First-principles data

tetragonal PtS, vanadium at the Pt position, 1-in-16 replacement
functional: TASK
remark: doubtful
total spin moment per cell: 3 Bohr magnetons

ZnBi$_2$F$_8$ [C2/m], S at the F position (SF) (next to 1 Bi and 1 Zn), 1-in-32 replacement
functional: DFT (PBEsol)
total spin moment per cell: 1 Bohr magnetons
largest local magnetic moment (spin contribution): 0.593 Bohr magnetons

tetragonal spinel GeCu$_2$O$_4$, Ir at the Cu position (IrCu), 1-in-8 replacement
functional: DFT-LDA
remark: doubtful
total spin moment per cell: 0.257 Bohr magnetons
largest local magnetic moment (spin contribution): 0.447 Bohr magnetons

LiBa$_2$ReN$_4$ [P2$_1$/m], Rb at the Ba position (RbBa) (4-fold site), 1-in-8 replacement
functional: DFT (PBEsol)
total spin moment per cell: 1 Bohr magnetons
largest local magnetic moment (spin contribution): 0.125 Bohr magnetons